First-principles data

AlB2-type hafnium diboride(11-20) slab, 7.8 Å thin film | PET-OMAD-S (machine-learned potential) | specific surface energy 3.43 J m⁻²
Ga3AsSb2(110) slab in Cmc21, 12.4 Å thin film | DFT (PBEsol) | calculated direct band gap 0.891 eV